Computed values

- Ba₂Si₂O₅(OH)₂·H₂O (Fdd2, no. 43): r2SCAN energy above hull 2 meV/atom, cohesive energy 5.26 eV/atom, density 3.70 g/cm³